amorphous In-Zn oxide (In:Zn = 5:1), In atom (neighbours O at 2.06, 2.11, 2.13 and 2.17 Å; H at 1.89 Å; nearest metal Zn at 2.99 Å; 1.89 Å from the defect) at an O vacancy holding one H (charge +1; as H on metal; the missing O was bonded to 3 In and 1 Zn; nearest metals In at 2.1 Å, In at 2.2 Å, In at 2.6 Å, Zn at 3.3 Å and In at 3.4 Å) by DFT-r2SCAN (remark: such values missed their lab check, which had only other elements; a learned potential made the glass) => ¹¹⁵In nuclear quadrupole coupling constant (C_Q) 240 MHz, asymmetry parameter η of the electric field gradient tensor 0.37
amorphous In-Zn oxide (In:Zn = 1:1), In atom (bonded to 6 O at 2.11 to 2.40 Å), defect-free, quenched sample 5 by LAK on r2SCAN geometries (remark: such values missed their lab check, which had only other elements; a learned potential made the glass) => ¹¹⁵In nuclear quadrupole coupling constant (C_Q) -205 MHz
amorphous In-Ga mixed oxide with a molar In-to-Ga ratio of 1:1, In atom (with a share of the trapped electrons; neighbours O at 2.11, 2.14, 2.28, 2.29 and 2.47 Å; nearest metal Ga at 2.69 Å; 2.0 Å from the defect) at an O vacancy holding one H (charge -1; as H on metal; the missing O was bonded to 3 In and 1 Ga; nearest metals Ga at 1.7 Å, In at 2.0 Å, In at 2.4 Å, In at 2.7 Å and In at 2.9 Å) by DFT-r2SCAN (remark: such values missed their lab check, which had only other elements; a learned potential made the glass; the structure isn't a minimum in HSE06; it may ionize in a larger cell; metals trap two of the electrons, and in HSE06 such forms are almost never as stable as charge +1) => ¹¹⁵In nuclear quadrupole coupling constant (C_Q) 299 MHz, asymmetry parameter η of the electric field gradient tensor 0.60
amorphous In-Ga mixed oxide with a molar In-to-Ga ratio of 2:1, In atom (bonded to 4 O; to 5 O without the defect; 2.57 Å from the defect) at an O vacancy holding two H (charge +2; as one H on metal and a hydroxyl; the missing O was bonded to 4 In; nearest metals In at 2.1 Å, In at 2.2 Å, In at 2.5 Å, In at 2.6 Å and Ga at 3.6 Å) by HSE06 on r2SCAN geometries (remark: such values missed their lab check, which had only other elements; a learned potential made the glass; the sign means little, as η is near 1) => ¹¹⁵In nuclear quadrupole coupling constant (C_Q) -282 MHz
amorphous In-Ga mixed oxide with a molar In-to-Ga ratio of 3:1, In atom (bonded to 5 O at 2.10 to 2.23 Å), defect-free quenched configuration #7 by r2SCAN with semicore states (remark: such values missed their lab check, which had only other elements; a learned potential made the glass) => ¹¹⁵In nuclear quadrupole coupling constant (C_Q) 206 MHz
In-Ga-Zn oxide (amorphous, 4:2:3 metal atomic ratio), In atom (with a share of the trapped electrons; neighbours O at 2.11, 2.12, 2.17 and 2.20 Å; nearest metal Zn at 2.60 Å; 2.17 Å from the defect) at an O vacancy with one H 3.7 Å away (charge -1; as H on metal; the missing O was bonded to 1 In, 1 Ga and 2 Zn; the metals nearest to the vacant site are Zn at 1.6 Å, In at 2.0 Å, In at 2.2 Å, Zn at 2.3 Å and Ga at 3.0 Å) by DFT-r2SCAN (remark: such values missed their lab check, which had only other elements; a learned potential made the glass; it may ionize in a larger cell; metals trap two of the electrons, and in HSE06 such forms are almost never as stable as charge +1) => ¹¹⁵In nuclear quadrupole coupling constant (C_Q) -187 MHz, asymmetry parameter η of the electric field gradient tensor 0.26
amorphous In-Zn mixed oxide with a molar In-to-Zn ratio of 2:1, In atom (bonded to 5 O at 2.06 to 2.30 Å), defect-free quenched configuration #8 by r2SCAN with semicore states (remark: such values missed their lab check, which had only other elements; a learned potential made the glass) => ¹¹⁵In nuclear quadrupole coupling constant (C_Q) -154 MHz
In-Ga-Zn oxide (amorphous, 10:1:1 metal atomic ratio), In atom (bonded to 5 O; 3.96 Å from the defect) at an O vacancy holding one H (charge +1; as H on metal; the missing O was bonded to 3 In and 1 Ga; nearest metals Ga at 1.9 Å, In at 2.3 Å, In at 2.5 Å, In at 2.8 Å and In at 3.5 Å) by DFT-r2SCAN (remark: such values missed their lab check, which had only other elements; a learned potential made the glass) => ¹¹⁵In nuclear quadrupole coupling constant (C_Q) 230 MHz, asymmetry parameter η of the electric field gradient tensor 0.32
In-Ga-Zn oxide (amorphous, 5:1:6 metal atomic ratio), In atom (bonded to 5 O; 3.55 Å from the defect) at interstitial H (charge -1; as H on metal; nearest metals In at 1.8 Å, In at 1.9 Å, In at 2.8 Å, Ga at 3.1 Å and In at 3.5 Å) by DFT-r2SCAN (remark: such values missed their lab check, which had only other elements; a learned potential made the glass; usually not the lowest form at this charge; includes a lasting rearrangement of the glass; the sign means little, as η is near 1) => ¹¹⁵In nuclear quadrupole coupling constant (C_Q) -191 MHz, asymmetry parameter η of the electric field gradient tensor 0.95
In-Ga-Zn oxide (amorphous, 1:2:1 metal atomic ratio), In atom (with a share of the trapped electrons; neighbours O at 2.08, 2.17, 2.29 and 2.38 Å; nearest metal Ga at 2.71 Å; 4.93 Å from the defect) at interstitial H (charge -1; as a hydroxyl; nearest metals Ga at 2.4 Å, Ga at 2.5 Å, In at 3.1 Å, Ga at 3.3 Å and Ga at 3.3 Å) by LAK on r2SCAN geometries (remark: such values missed their lab check, which had only other elements; a learned potential made the glass; metals trap two of the electrons, and in HSE06 such forms are almost never as stable as charge +1; includes a lasting rearrangement of the glass) => ¹¹⁵In nuclear quadrupole coupling constant (C_Q) -286 MHz, asymmetry parameter η of the electric field gradient tensor 0.59
In-Ga-Zn oxide (amorphous, 3:1:2 metal atomic ratio), In atom (bonded to 4 O and 1 H; to 5 O without the defect; 1.92 Å from the defect) at interstitial H (charge -1; as H on metal; nearest metals Ga at 1.7 Å, In at 1.9 Å, In at 2.3 Å, Zn at 3.2 Å and Ga at 3.5 Å) by LAK on r2SCAN geometries (remark: such values missed their lab check, which had only other elements; a learned potential made the glass; usually not the lowest form at this charge) => ¹¹⁵In nuclear quadrupole coupling constant (C_Q) 169 MHz
In-Ga-Zn oxide (amorphous, 2:3:1 metal atomic ratio), In atom (bonded to 5 O; to 6 O without the defect; 2.46 Å from the defect) at interstitial H (charge -1; as H on metal; nearest metals In at 1.8 Å, Ga at 1.9 Å, In at 2.5 Å, Zn at 2.6 Å and In at 3.2 Å) by LAK on r2SCAN geometries (remark: such values missed their lab check, which had only other elements; a learned potential made the glass; usually not the lowest form at this charge) => ¹¹⁵In nuclear quadrupole coupling constant (C_Q) -66 MHz